DFT results

LuThPt2 in Amm2, #38
functional: r2SCAN
Lu 5d electron count per atom (filled states): 1.9
centroid of the occupied Lu 5d PDOS (EF = 0): -2.72 eV
Lu 4f electron count per atom (filled states): 14
centroid of the occupied Lu 4f PDOS (EF = 0): -5.07 eV
Th 6d electron count per atom (filled states): 2.8
centroid of the occupied Th 6d PDOS (EF = 0): -3.11 eV

ordered Sn0.25Ge0.75Se in Pmn2_1, #31
functional: r2SCAN+rVV10
Sn 5s electron count per atom (filled states): 1.8
Sn 5s-band center vs. VBM (occupied states): -6.10 eV
Sn 5p electron count per atom (filled states): 1.8
Ge 4s electron count per atom (filled states): 1.8
Ge 4s-band center vs. VBM (occupied states): -7.16 eV
Ge 4p electron count per atom (filled states): 2.0

Sc2NiPtBi2 in Pm
functional: r2SCAN
Bi 6s electron count per atom (filled states): 1.7
Bi 6s-band center vs. VBM (occupied states): -11.94 eV
Bi 6p electron count per atom (filled states): 3.8
Bi 6p-band center vs. VBM (occupied states): -3.66 eV

ordered TiSb0.5As0.25P0.25 in P-3m1, #164
functional: r2SCAN
As 4s electron count per atom (filled states): 1.6
centroid of the occupied As 4s PDOS (EF = 0): -11.94 eV
As 4p electron count per atom (filled states): 3.9
centroid of the occupied As 4p PDOS (EF = 0): -3.96 eV
P 3p electron count per atom (filled states): 3.9
centroid of the occupied P 3p PDOS (EF = 0): -4.02 eV